Crystal & Case & Functional & Remark & Result \\
\hline
O vacancy near the interface of nitrided SiO2 on Si(001) & 0.2 Å into the amorphous SiO2 from interface 1, total charge 0, reaction: Si-Si + H2 → Si-H + H-Si & RPBE & one path at one site in one model; an end point may not be fully relaxed; not checked against measurements & barrier for the forward reaction 1.38 eV; reverse activation energy 1.58 eV; reaction energy, ΔE -0.19 eV \\
Si dangling bond (back-bonded to two Ge and one Si) near the HfO$_{2}$/SiO$_{2}$/Si$_{0.75}$Ge$_{0.25}$(001) interface with Si$_{0.75}$Ge$_{0.25}$ strained to Si & 0.6 Å into the Si0.75Ge0.25 from interface 4, the lower (001) face of Si0.75Ge0.25 against SiO2, total charge +1, reaction: Si-H + H in a bond of the channel → bare Si + H2 & HSE06 & one path at one site in one model; an end point may not be fully relaxed; this method missed its lab check & barrier for the forward reaction 0.77 eV \\
AsGaIn≡As• defect near the interface of Al$_{2}$O$_{3}$ on As-ended In$_{0.5}$Ga$_{0.5}$As(001) & 1.3 Å into the In0.5Ga0.5As from interface 1, the upper As-terminated (001) face of In0.5Ga0.5As against Al2O3, total charge 0, reaction: As• + HF → As-F + H & RPBE & one path at one site in one model; the released atom ends up bonded, not free; an end point may not be fully relaxed; may include a change elsewhere in the stack; more than one step, with one saddle converged; the path dips below its start; not checked against measurements & barrier for the forward reaction 1.05 eV \\
regular Si-O bonding site near the all-amorphous interface of SiO$_{2}$ on InGaZnO$_{4}$ & 0.4 Å into the amorphous InGaZnO4 from interface 1, total charge 0, reaction: Si-O + H2 → Si-H + H-O & HISS & one path at one site in one model; not checked against measurements & barrier for the forward reaction 1.89 eV; reverse activation energy 1.93 eV; reaction energy, ΔE -0.04 eV \\
host-network oxygen near the interface of a-In$_{3}$GaZn$_{2}$O$_{8}$ covered by a-HfO$_{2}$ & 3.4 Å into the amorphous HfO2 from interface 2, total charge +1, reaction: O-H → H on another O, sought towards the channel's middle & HISS & one path at one site in one model; not checked against measurements & barrier for the forward reaction 0.29 eV \\
O vacancy near the amorphous HfO$_{2}$/amorphous SiO$_{2}$ interface & 1.5 Å into the amorphous SiO2 from interface 1, total charge 0, reaction: the O vacancy + H2 → 2 H on its cations & RPBE & one path at one site in one model; the H2 is bound to the site; not checked against measurements & barrier for the forward reaction 0.20 eV; reverse activation energy 0.77 eV; reaction energy, ΔE -0.58 eV \\
a Si dangling bond (backed by three Si) near the interface of HfSiO4 on Si(001) & 0.6 Å into the Si from interface 1, the upper (001) face of Si against HfSiO4, total charge 0, reaction: Si• + H2 → Si-H + H & RPBE & one path at one site in one model; the released atom ends up bonded, not free; the same calculation in HSE06 missed its lab check & barrier for the forward reaction 1.12 eV \\
Si2N2O on Si(001) & Si dangling bond (backed by three Si, a centre of the Pb family) near the interface, 0.8 Å into the Si from interface 1, total charge +1, reaction: among the atoms of Si-H + H in a bond of the channel, a step that breaks Si-H and forms Si-Si and H-H & r2SCAN & one path at one site in one model; a more direct path may be much lower; the same calculation in HSE06 missed its lab check & barrier for the forward reaction 1.17 eV; reverse activation energy 0.53 eV \\
O vacancy near the amorphous HfO$_{2}$/amorphous In$_{2}$O$_{3}$ interface & 1.3 Å into the amorphous In2O3 from interface 1, total charge +1, reaction: H in the O vacancy → the vacancy + H on a nearby anion & HISS & one path at one site in one model; may include a change elsewhere in the stack; not checked against measurements & barrier for the forward reaction 1.72 eV \\
regular Ga-O bonding site near the all-amorphous interface of Al$_{2}$O$_{3}$ on In$_{3}$GaZn$_{2}$O$_{8}$ & 0.4 Å into the amorphous Al2O3 from interface 1, total charge 0, reaction: Ga-O + NH3 → Ga-NH2 + H-O & HSE06 & one path at one site in one model; a doubtful saddle; no saddle lies above both ends; not checked against measurements & barrier for the forward reaction 1.56 eV \\
host-network oxygen near the interface of a-InGa$_{3}$Zn$_{2}$O$_{8}$ covered by a-Al$_{2}$O$_{3}$ & 3.1 Å into the amorphous Al2O3 from interface 2, total charge +1, reaction: O-H → H on another O, sought towards the channel's middle & HSE06 & one path at one site in one model; not checked against measurements & barrier for the forward reaction 0.21 eV; reverse activation energy 0.28 eV; reaction energy, ΔE -0.07 eV \\
near-interface C dangling bond with three Si back-bonds at Al$_{2}$O$_{3}$/4H-SiC(0001) & 0.9 Å into the 4H-SiC from interface 2, the C face, (000-1), of 4H-SiC against Al2O3, total charge 0, reaction: C• + H2 → C-H + H & LC-ωPBE & one path at one site in one model; the released atom ends up bonded, not free; the same calculation in HSE06 missed its lab check & barrier for the forward reaction 0.09 eV \\